DFT results

When a neutral S vacancy (site 1 of 3) in BeLa3CrS7 (P63) (24-atom cell) is calculated with r²SCAN (remark: not the ground state), the total spin moment per cell is 8 μ_B and the largest local magnetic moment (spin contribution) is 3.569 μ_B.
We ran r2SCAN+D3(BJ)-ATM on SrMo₁₅ (Cmmm) (intermediate pair configuration) (remark: doubtful) and found that its pair interaction energy (negative = attractive) is 0.109 eV.
When Y₃C₂ (R3̄m) is calculated with GGA-PBEsol (remark: without LO-TO splitting), the highest optical phonon frequency at Γ is 525 cm-1.
We ran GGA-PBEsol on a neutral Co vacancy (V_Co) (site 2 of 2) in NbCo₃Ni₃Al (Amm2) (32-atom supercell) and found that its mean density of states in a window of roughly ±0.4 eV centred on EF is 1.045 states/eV per atom, its spin polarisation near the Fermi level is -32.39 %, its total spin moment per cell is 8.927 μ_B and its largest local magnetic moment (spin contribution) is 0.888 μ_B.